DFT results

1. WMo7 (P4/mmm), neutral W vacancy, 32-atom cell: DFT-PBEsol (remark: doubtful) electronic DOS in a window of about ±0.4 eV centered on the Fermi energy 0.611 states/eV per atom
2. InGaAl2N4 (No. 112), neutral Al vacancy defect (Vac_Al) (site 1 of 2), 32-atom simulation cell, with respect to the elemental phases: DFT-HSE06 (remark: doubtful: it includes the strain energy of another functional's geometry) defect formation energy 9.6 eV
3. Zr3TaSe8, P substituting for Se (P_Se) (site 4 of 4) in a sheet, P doping level: 6.25%: GFN1-xTB (tight binding) electronic DOS in a window of about ±0.4 eV centered on the Fermi energy 0.521 states/eV per atom
4. Sn2S3, P substituting for S (P_S) (2-fold site) in a sheet, 1 out of 18: MS0 computed largest energy gap near the Fermi level 0.668 eV, computed E_gap (HOMO-LUMO) 0.000 eV
5. CoPdNi2 (P3m1): DFT-PBEsol V/N 12 Å3/atom
6. KTaO3 (No. 148), (11-20)-oriented surface, 8.1 Å slab: DFT-HSE06 EA 1.6 eV
7. TaW2Mo2Si10 (No. 139): LDA (VWN) electronic DOS in a window of about ±0.4 eV centered on the Fermi energy 0.177 states/eV per atom
8. BaMgAl2Si (Imm2): DFT-PBEsol (remark: without LO-TO splitting) highest Γ-point phonon frequency 348 cm⁻¹
9. InGa4AlP6 (No. 25), Sn substituting for Ga (Sn_Ga) (site 2 of 4), 1 out of 8: DFT-r2SCAN ΔE_sub 2.1 eV
10. LaIr2Al2 (No. 129), (100)-oriented surface, 8.5 Å slab: DFT-HSE06 workfunction 4.0 eV
11. CaMg2Cu4 (No. 140): DFT-PBEsol electronic DOS in a window of about ±0.4 eV centered on the Fermi energy 0.419 states/eV per atom
12. NbV6Mo2 (No. 12): DFT-r2SCAN electronic DOS in a window of about ±0.2 eV centered on the Fermi energy 1.233 states/eV per atom
13. PdSn (Pnma), (110) surface, 6.6 Å film: DFT-PBEsol workfunction 4.4 eV
14. Sr2MnFeO6 (No. 123): DFT-r2SCAN electronic DOS in a window of about ±0.4 eV centered on the Fermi energy 0.119 states/eV per atom, largest local spin magnetic moment μ_spin 3.263 Bohr magnetons
15. SrGa2B2O7 (No. 155), Al substituting for B (Al_B), 1 out of 8: optPBE-vdW computed largest energy gap near the Fermi level 3.721 eV, computed E_gap (HOMO-LUMO) 3.721 eV
16. NbAu4Ag (No. 123), (110)-oriented surface, 4.1 Å slab: DFT-HSE06 computed band-gap energy 0.0 eV
17. Mn2GeI6, neutral antisite Mn on the Ge sublattice (Mn_Ge) in a sheet, supercell size: 36 atoms: DFT-HSE06 (remark: not the ground state) computed largest energy gap near the Fermi level 3.628 eV, computed E_gap (HOMO-LUMO) 3.628 eV, total magnetization of the cell 45 Bohr magnetons, largest local spin magnetic moment μ_spin 4.720 Bohr magnetons
18. CsHf2Br9 (No. 13), Te substituting for Br (Te_Br) (site 2 of 5), 1 out of 36: vdW-DF-cx (remark: doubtful: it includes the strain energy of another functional's geometry) ΔE_sub 3.0 eV
19. IrNi5 (Amm2), (010) surface, 7.6 Å film: DFT-r2SCAN mean nearest-neighbour distance 2.398 angstrom, slab thickness between the outermost nuclei 6.283 angstrom, separation of the closest pair of atoms 2.353 angstrom
20. Sc5AlN6 (No. 65), (010)-oriented surface, 6.6 Å slab: DFT-r2SCAN surface energy 1.2 J m⁻²
21. B1 HfC, Bi substituting for Hf (Bi_Hf), 1 out of 16: HISS electronic DOS in a window of about ±0.4 eV centered on the Fermi energy 0.131 states/eV per atom
22. CaMnF6 (No. 12), (010)-oriented surface, 8.6 Å slab: vdW-DF-cx EA 6.1 eV
23. YCo2AlC (No. 63), Hf substituting for Y (Hf_Y), 1 out of 6: DFT-r2SCAN ΔE_sub 0.4 eV
24. Ca3Ni2Zn2Sb4 (P-3m1), Cu substituting for Zn, 1 in 6: r²SCAN+SOC (remark: doubtful: it includes the strain energy of another functional's geometry) ΔE_sub 0.5 eV
25. La3Au3Zn8 (P-1), neutral Au interstitial, 28-atom cell, from the pure elements: DFT-HSE06 (remark: doubtful: it includes the strain energy of another functional's geometry) defect formation energy 1.0 eV
26. MgCd3Hg3Te7 (No. 8), Sb substituting for Te (Sb_Te) (site 2 of 7), 1 out of 21: DFT-r2SCAN lattice constant a 8.022 angstrom, b lattice parameter 4.636 angstrom, length of lattice vector c 26.50 angstrom, average bond length at the dopant site (4 nearest neighbors) 2.744 angstrom, change in average atomic volume -0.257 %
27. NbW6Mo (No. 123), neutral Mo vacancy defect (Vac_Mo), supercell size: 32 atoms: r²SCAN+D3(BJ)+SOC electronic DOS in a window of about ±0.4 eV centered on the Fermi energy 0.448 states/eV per atom
28. Fe2PtNi (No. 139), Zn substituting for Fe (Zn_Fe), 1 out of 16: N12 (remark: doubtful: it includes the strain energy of another functional's geometry) ΔE_sub -0.4 eV
29. MgPb2SSe2 (No. 44): DFT (LDA) computed largest energy gap near the Fermi level 0.390 eV, computed E_gap (HOMO-LUMO) 0.390 eV
30. Rb4SSe (R-3m): DFT-PBEsol formation energy -1.0 eV/atom
31. LaY4Au5 (No. 123): PET-OMat-S (machine-learned potential) formation energy -0.9 eV/atom
32. Ba3ZrRu2O9 (P63/mmc), W substituting for Ru, 1 in 4: DFT-HSE06 (remark: doubtful: the run may have ended in a false, metastable or unconverged electronic or spin state) electronic DOS in a window of about ±0.4 eV centered on the Fermi energy 0.285 states/eV per atom